Simulation summary

a 6-atom Ir cluster on monolayer 1T-PtSe2, lowest heaped or upright form
functional: r2SCAN+rVV10
minimum Ir–Ir distance within the cluster: 2.44 Å
shortest bond length to surface Se: 2.36 Å
Σq_Bader over the cluster atoms: 0.19 e
Hirshfeld net spin population N↑ − N↓ of the cluster: 0.8 μB
E_adh (vs. isolated cluster at its as-adsorbed geometry, positive if bound): 8.09 eV

Ir_5 on O-terminated TiN(111), O filling every site of the next N layer, energetically best mounded or standing shape
functional: r2SCAN+rVV10
remark: an idealized termination
minimum Ir–Ir distance within the cluster: 2.33 Å
shortest bond length to surface O: 2.07 Å
Σq_Bader over the cluster atoms: 0.84 e
Hirshfeld net spin population N↑ − N↓ of the cluster: 3.2 μB
E_adh (vs. isolated cluster at its as-adsorbed geometry, positive if bound): 4.27 eV

cluster of 5 Ir atoms on Ag(111), most favorable lying-down configuration
functional: r2SCAN+rVV10
minimum Ir–Ir distance within the cluster: 2.38 Å
shortest bond length to surface Ag: 2.64 Å
Σq_Bader over the cluster atoms: -0.69 e
Hirshfeld net spin population N↑ − N↓ of the cluster: 4.6 μB
E_adh (vs. isolated cluster at its as-adsorbed geometry, positive if bound): 8.82 eV

Ir_3 on single-layer MoTe₂, most favorable lying-down configuration
functional: r2SCAN+rVV10
remark: the flat form isn't level
minimum Ir–Ir distance within the cluster: 2.41 Å
shortest bond length to surface Te: 2.49 Å
Σq_Bader over the cluster atoms: -0.98 e
Hirshfeld net spin population N↑ − N↓ of the cluster: 1.2 μB
E_adh (vs. isolated cluster at its as-adsorbed geometry, positive if bound): 5.38 eV

Ir_3 on single-layer WSe₂, energetically best mounded or standing shape
functional: r2SCAN+rVV10
minimum Ir–Ir distance within the cluster: 2.32 Å
shortest bond length to surface Se: 2.39 Å
Σq_Bader over the cluster atoms: -0.12 e
Hirshfeld net spin population N↑ − N↓ of the cluster: 2.6 μB
E_adh (vs. isolated cluster at its as-adsorbed geometry, positive if bound): 3.52 eV

Ir_2 on H-terminated Si(100)-(2×1), one H per dimer atom, lowest-energy motif found, surface reactions not excluded
functional: r2SCAN+rVV10
remark: it reacts with the surface, and a lower structure may well be missing
minimum Ir–Ir distance within the cluster: 2.58 Å
shortest bond length to surface H: 1.61 Å
Hirshfeld net spin population N↑ − N↓ of the cluster: 0.0 μB
E_adh (vs. isolated cluster at its as-adsorbed geometry, positive if bound): 8.60 eV

Ir_2/TiC(100) (clean surface), energetically best mounded or standing shape
functional: r2SCAN+rVV10
minimum Ir–Ir distance within the cluster: 2.28 Å
shortest bond length to surface C: 2.03 Å
Σq_Bader over the cluster atoms: -0.20 e
Hirshfeld net spin population N↑ − N↓ of the cluster: 1.4 μB
E_adh (vs. isolated cluster at its as-adsorbed geometry, positive if bound): 4.52 eV

cluster of 5 Ir atoms on Pt(111), most favorable lying-down configuration
functional: r2SCAN+rVV10
remark: includes a change of the slab's own moment
minimum Ir–Ir distance within the cluster: 2.52 Å
shortest bond length to surface Pt: 2.56 Å
Σq_Bader over the cluster atoms: 0.36 e
Hirshfeld net spin population N↑ − N↓ of the cluster: 4.2 μB
E_adh (vs. isolated cluster at its as-adsorbed geometry, positive if bound): 13.73 eV

Ir_2/IrO₂(110) (clean surface), most favorable lying-down configuration
functional: r2SCAN+rVV10
remark: the thin slab distorts
minimum Ir–Ir distance within the cluster: 2.41 Å
shortest bond length to surface O: 1.93 Å
Σq_Bader over the cluster atoms: 0.87 e
Hirshfeld net spin population N↑ − N↓ of the cluster: 0.8 μB
E_adh (vs. isolated cluster at its as-adsorbed geometry, positive if bound): 7.12 eV

Ir_3/InP(110) (clean surface), lowest-energy motif found, surface reactions not excluded
functional: r2SCAN+rVV10
remark: may include a change of the surface itself; an atom lies within the surface; it reacts with the surface, and a lower structure may well be missing
minimum Ir–Ir distance within the cluster: 2.77 Å
shortest bond length to surface P: 2.23 Å
Σq_Bader over the cluster atoms: -1.59 e
Hirshfeld net spin population N↑ − N↓ of the cluster: 0.5 μB
E_adh (vs. isolated cluster at its as-adsorbed geometry, positive if bound): 15.27 eV

cluster of 3 Ir atoms on W(110), most favorable lying-down configuration
functional: r2SCAN+rVV10
minimum Ir–Ir distance within the cluster: 2.75 Å
shortest bond length to surface W: 2.44 Å
Σq_Bader over the cluster atoms: -2.42 e
Hirshfeld net spin population N↑ − N↓ of the cluster: 0.0 μB
E_adh (vs. isolated cluster at its as-adsorbed geometry, positive if bound): 18.39 eV

5-atom iridium cluster supported on β-Si₃N₄(101̄0) bearing 4.5 NH₂ and 4.5 NH per square nanometre, energetically best mounded or standing shape
functional: r2SCAN+rVV10
remark: may include a change of the surface itself
minimum Ir–Ir distance within the cluster: 2.33 Å
shortest bond length to surface N: 2.16 Å
Σq_Bader over the cluster atoms: -0.41 e
Hirshfeld net spin population N↑ − N↓ of the cluster: 4.7 μB
E_adh (vs. isolated cluster at its as-adsorbed geometry, positive if bound): 5.59 eV

4-atom Ir cluster on bare W-terminated WC(0001), most favorable lying-down configuration
functional: r2SCAN+rVV10
minimum Ir–Ir distance within the cluster: 2.78 Å
shortest bond length to surface W: 2.45 Å
Σq_Bader over the cluster atoms: -3.10 e
Hirshfeld net spin population N↑ − N↓ of the cluster: 0.0 μB
E_adh (vs. isolated cluster at its as-adsorbed geometry, positive if bound): 23.66 eV

Ir_5 cluster on the clean α-Al₂O₃(0001) surface, energetically best mounded or standing shape
functional: r2SCAN+rVV10
minimum Ir–Ir distance within the cluster: 2.35 Å
shortest bond length to surface O: 2.12 Å
Σq_Bader over the cluster atoms: -0.44 e
Hirshfeld net spin population N↑ − N↓ of the cluster: 4.8 μB
E_adh (vs. isolated cluster at its as-adsorbed geometry, positive if bound): 6.69 eV

3-atom Ir cluster on α-SiO₂(101) (cristobalite) with a surface F density of 4.9 nm⁻², energetically best mounded or standing shape
functional: r2SCAN+rVV10
minimum Ir–Ir distance within the cluster: 2.35 Å
shortest bond length to surface O: 2.14 Å
Σq_Bader over the cluster atoms: 0.04 e
Hirshfeld net spin population N↑ − N↓ of the cluster: 2.9 μB
E_adh (vs. isolated cluster at its as-adsorbed geometry, positive if bound): 1.38 eV

Ir_5/MgO(100) (clean surface), energetically best mounded or standing shape
functional: r2SCAN+rVV10
minimum Ir–Ir distance within the cluster: 2.42 Å
shortest bond length to surface O: 2.21 Å
Σq_Bader over the cluster atoms: -0.75 e
Hirshfeld net spin population N↑ − N↓ of the cluster: 4.4 μB
E_adh (vs. isolated cluster at its as-adsorbed geometry, positive if bound): 5.10 eV

a 6-atom Ir cluster on bare RuO2(110), lowest heaped or upright form
functional: DFT-PBEsol
remark: the slab's magnetism may be an artefact
minimum Ir–Ir distance within the cluster: 2.36 Å
shortest bond length to surface O: 1.93 Å
Σq_Bader over the cluster atoms: 1.50 e
Hirshfeld net spin population N↑ − N↓ of the cluster: 0.6 μB
E_adh (vs. isolated cluster at its as-adsorbed geometry, positive if bound): 10.85 eV

Ir_2 on single-layer WS₂, energetically best mounded or standing shape
functional: r2SCAN+rVV10
minimum Ir–Ir distance within the cluster: 2.30 Å
shortest bond length to surface S: 2.30 Å
Σq_Bader over the cluster atoms: 0.09 e
Hirshfeld net spin population N↑ − N↓ of the cluster: 3.1 μB
E_adh (vs. isolated cluster at its as-adsorbed geometry, positive if bound): 2.62 eV

Ir_3 adsorbed on 4H-SiC(0001) precovered with 1 ML of H (one atop each topmost Si), lowest-energy motif found, surface reactions not excluded
functional: r2SCAN+rVV10
remark: it reacts with the surface, and a lower structure may well be missing
minimum Ir–Ir distance within the cluster: 2.83 Å
shortest bond length to surface H: 1.58 Å
Σq_Bader over the cluster atoms: -2.21 e
Hirshfeld net spin population N↑ − N↓ of the cluster: 0.5 μB
E_adh (vs. isolated cluster at its as-adsorbed geometry, positive if bound): 11.44 eV

Ir_6/TaC(100) (clean surface), most favorable lying-down configuration
functional: r2SCAN+rVV10
minimum Ir–Ir distance within the cluster: 2.68 Å
shortest bond length to surface C: 1.92 Å
Σq_Bader over the cluster atoms: -2.42 e
Hirshfeld net spin population N↑ − N↓ of the cluster: 0.0 μB
E_adh (vs. isolated cluster at its as-adsorbed geometry, positive if bound): 22.40 eV

Ir_3 on single-layer MoSe₂, most favorable lying-down configuration
functional: r2SCAN+rVV10
remark: the flat form isn't level
minimum Ir–Ir distance within the cluster: 2.39 Å
shortest bond length to surface Se: 2.32 Å
Σq_Bader over the cluster atoms: -0.12 e
Hirshfeld net spin population N↑ − N↓ of the cluster: 0.9 μB
E_adh (vs. isolated cluster at its as-adsorbed geometry, positive if bound): 3.67 eV

5-atom Ir nanocluster on a bare rutile TiO₂(110) support, energetically best mounded or standing shape
functional: r2SCAN+rVV10
remark: depends on the slab's thickness
minimum Ir–Ir distance within the cluster: 2.40 Å
shortest bond length to surface O: 2.03 Å
Σq_Bader over the cluster atoms: 0.83 e
Hirshfeld net spin population N↑ − N↓ of the cluster: 0.9 μB
E_adh (vs. isolated cluster at its as-adsorbed geometry, positive if bound): 8.16 eV

supported Ir_2 cluster on bare β-phase Mo₂N(001), energetically best mounded or standing shape
functional: DFT-PBEsol
minimum Ir–Ir distance within the cluster: 2.24 Å
shortest bond length to surface Mo: 2.59 Å
Σq_Bader over the cluster atoms: -0.87 e
Hirshfeld net spin population N↑ − N↓ of the cluster: 0.9 μB
E_adh (vs. isolated cluster at its as-adsorbed geometry, positive if bound): 6.34 eV

Ir_5 cluster adsorbed on a freestanding MoS₂ monolayer with a top-side S vacancy concentration of 1/16, energetically best mounded or standing shape
functional: r2SCAN+rVV10
minimum Ir–Ir distance within the cluster: 2.37 Å
shortest bond length to surface S: 2.29 Å
Σq_Bader over the cluster atoms: 0.28 e
Hirshfeld net spin population N↑ − N↓ of the cluster: 2.7 μB
E_adh (vs. isolated cluster at its as-adsorbed geometry, positive if bound): 8.75 eV

a 4-atom Ir cluster on bare monoclinic HfO2(-111), lowest flat-lying form
functional: r2SCAN+rVV10
minimum Ir–Ir distance within the cluster: 2.32 Å
shortest bond length to surface O: 2.02 Å
Σq_Bader over the cluster atoms: -0.04 e
Hirshfeld net spin population N↑ − N↓ of the cluster: 1.9 μB
E_adh (vs. isolated cluster at its as-adsorbed geometry, positive if bound): 6.23 eV

Ir_4/RuAl(110) (clean surface), energetically best mounded or standing shape
functional: DFT-PBEsol
minimum Ir–Ir distance within the cluster: 2.39 Å
shortest bond length to surface Ru: 2.35 Å
Σq_Bader over the cluster atoms: -2.07 e
Hirshfeld net spin population N↑ − N↓ of the cluster: 0.0 μB
E_adh (vs. isolated cluster at its as-adsorbed geometry, positive if bound): 14.94 eV

6-atom Ir cluster on the Ir(111) surface, energetically best mounded or standing shape
functional: r2SCAN+rVV10
remark: the program warned about an electronic state
minimum Ir–Ir distance within the cluster: 2.48 Å
shortest bond length to surface Ir: 2.50 Å
Σq_Bader over the cluster atoms: -0.02 e
Hirshfeld net spin population N↑ − N↓ of the cluster: 3.7 μB
E_adh (vs. isolated cluster at its as-adsorbed geometry, positive if bound): 16.27 eV

cluster of 5 Ir atoms on graphene, energetically best mounded or standing shape
functional: r2SCAN+rVV10
minimum Ir–Ir distance within the cluster: 2.38 Å
shortest bond length to surface C: 2.14 Å
Σq_Bader over the cluster atoms: 0.29 e
Hirshfeld net spin population N↑ − N↓ of the cluster: 3.1 μB
E_adh (vs. isolated cluster at its as-adsorbed geometry, positive if bound): 1.95 eV

cluster of 2 Ir atoms on Rh(111), most favorable lying-down configuration
functional: DFT-PBEsol
minimum Ir–Ir distance within the cluster: 2.39 Å
shortest bond length to surface Rh: 2.42 Å
Σq_Bader over the cluster atoms: -0.16 e
Hirshfeld net spin population N↑ − N↓ of the cluster: 0.0 μB
E_adh (vs. isolated cluster at its as-adsorbed geometry, positive if bound): 7.90 eV

cluster of 5 Ir atoms on Cu(100), energetically best mounded or standing shape
functional: r2SCAN+rVV10
minimum Ir–Ir distance within the cluster: 2.49 Å
shortest bond length to surface Cu: 2.48 Å
Σq_Bader over the cluster atoms: -0.90 e
Hirshfeld net spin population N↑ − N↓ of the cluster: 3.1 μB
E_adh (vs. isolated cluster at its as-adsorbed geometry, positive if bound): 12.27 eV